Task: estimate the MACE-MPA-0+D3(BJ) (machine-learned potential) result for monoclinic S3Se5Sn4 (Cm, No. 8).
Answer: isotropic shear modulus μ (Hill approximation) 19.86 GPa, Young's modulus E in the Hill approximation 49.04 GPa and ν (Hill average) 0.234